DFT results

A neutral F-site vacancy (site 4 of 4) in Ge₂OF₄ [Cc, No. 9] (28-atom cell) was studied in HSE06 (remark: doubtful), where its M_tot per cell equals 1 Bohr magnetons.
A neutral Y antisite on the Mg site in MgYSn₂ [I4̄2m, No. 121] (32-atom cell, from the pure elements) was studied in r²SCAN, where its formation energy equals -0.82 eV.
Within r²SCAN, CoAuIn [P3m1, No. 156] is found to have a net magnetic moment μ of 0.46 μB per atom.
Within LDA, orthorhombic lanthanum indate [Pnma, No. 62] is found to have a formation energy of -2.76 eV/atom.